DFT results

transition-state theory on rev-vdW-DF2//r2SCAN+rVV10 run on otherwise bare Si(001)-2×1 with one P atom in the nearest like top site that isn't bonded to the site, reaction H* + H* → H2(g) (recombinative desorption) at neighbouring atoms of two dimers in one row (Si-H and Si-H), A = 2.36 nm² per surface cell (remark: r2SCAN+rVV10 missed its lab check on barriers; a bare dimer is flat rather than buckled in some state; its electronic state is in doubt) finished: log₁₀ of the first-order rate constant for barrier crossing at 400 °C, in s⁻¹ = -0.9, log₁₀ of the first-order rate constant for barrier crossing at 600 °C, in s⁻¹ = 2.5, log₁₀ of the first-order rate constant for barrier crossing at 800 °C, in s⁻¹ = 4.7, log₁₀ of the first-order rate constant for barrier crossing at 1000 °C, in s⁻¹ = 6.2
transition-state theory on RPBE//r2SCAN+rVV10 run on hydroxylated (101) surface of α-cristobalite SiO2, 4.9 OH nm⁻², all single silanols, reaction O-H* + AlMe2(OiPr) → O-AlMe(OiPr)* + CH4 (first ligand exchange), A = 1.63 nm² per surface cell (remark: r2SCAN+rVV10 missed its lab check on barriers) finished: common logarithm of the rate constant in s⁻¹ for the adsorbed reactant to cross the barrier at 100 °C = 6.9, common logarithm of the rate constant in s⁻¹ for the adsorbed reactant to cross the barrier at 200 °C = 8.3, common logarithm of the rate constant in s⁻¹ for the adsorbed reactant to cross the barrier at 300 °C = 9.3, common logarithm of the rate constant in s⁻¹ for the adsorbed reactant to cross the barrier at 400 °C = 9.9